Task: estimate the the study of a defect (r2SCAN+rVV10, against HSE06's band edges) result for interstitial H (Hᵢ) in Hg₃W₈S₁₆ [P-3m1].
Answer: formation energy of the defect with the Fermi level at mid-gap, under growth conditions that favour it 0.94 eV

Task: estimate the the study of a defect (r2SCAN, against HSE06's band edges) result for interstitial H in NiB48As8 [Cm].
Answer: formation energy of the defect with the Fermi level at mid-gap, under growth conditions that favour it 1.90 eV

Q: What does the study of a defect (r2SCAN, against HSE06's band edges) give for Sb on Te's site in BiTe2O5I [Amm2]?
A: The formation energy of the defect with the Fermi level at mid-gap, under growth conditions that favour it is 0.68 eV.

Q: What does the study of a defect (r2SCAN, against HSE06's band edges) give for interstitial Ag (Agᵢ) in columbite TiO₂?
A: The formation energy of the defect with the Fermi level at mid-gap, under growth conditions that favour it is 4.45 eV and the E_f(Ag_i) at E_F = E_VBM + E_g/2 with μ_Ag at its elemental value is 4.45 eV.